Simulation summary

| Compound | Space group | System | Functional | Net magnetic moment [μB per atom] |
|---|---|---|---|---|
| HfWTi<sub>2</sub>O<sub>8</sub> | C222, no. 21 | +3% biaxial strain in the (001) plane | revPBE | 0.2 |